First-principles data

Within LAK on r2SCAN geometries, an In atom (neighbours O at 2.11, 2.16, 2.16, 2.18 and 2.27 Å; nearest metal Zn at 3.05 Å; 2.26 Å from the defect) at an O vacancy (charge +1; the missing O was bonded to 3 In and 1 Ga; nearest metals In at 2.1 Å, In at 2.3 Å, Ga at 2.3 Å, In at 2.5 Å and Ga at 3.4 Å) in InGaZnO<sub>4</sub> in the amorphous state (remark: not checked against measurements; a learned potential made the glass; it may ionize in a larger cell; the isotropic part lacks core polarization; this form is never the stable one in HSE06) is found to have an A<sub>iso</sub>(¹¹⁵In) of 764 MHz, a smallest-magnitude eigenvalue of the In-115 hyperfine matrix of 746 MHz, a ¹¹⁵In hyperfine coupling tensor principal component (intermediate in magnitude) of 747 MHz and a largest-magnitude principal value of the ¹¹⁵In hyperfine tensor of 800 MHz.